First-principles data

Compound  Symmetry  Case  Theory  Result
L12 NiPt<sub>3</sub>  -  -  DFT (r2SCAN)  mean nearest-neighbour (NN) spacing 2.724 angstrom; lattice constant a 3.852 angstrom; mean bond length between the Ni site and its 12 nearest neighbours 2.724 angstrom
YO<sub>2</sub>  Immm  fixed LaO<sub>2</sub> cell  DFT (r2SCAN)  mean nearest-neighbour (NN) spacing 2.019 angstrom; mean bond length between the Y site and its 8 nearest neighbours 2.545 angstrom
BaSrCuAs<sub>2</sub>  Cmc2<sub>1</sub>  under +3% shear between [001] and [010]  DFT (PBEsol)  mean nearest-neighbour (NN) spacing 2.732 angstrom; shortest bond length from Ba to its first coordination sphere 3.105 angstrom; longest Ba–X distance (X = first-shell neighbor) 3.920 angstrom
SiO2  P21/c  -2.4% biaxial strain in the (001) plane, other dimensions held  DFT (r2SCAN)  mean nearest-neighbour (NN) spacing 1.611 angstrom; shortest bond length from Si to its first coordination sphere 1.610 angstrom; longest Si–X distance (X = first-shell neighbor) 1.615 angstrom